r2SCAN+D3(BJ) gives Te_S (site 1 of 6) in BiAs₃S₆ (P2₁/m, no. 11) (1/24 substitution) a substitution energy of 0.21 eV.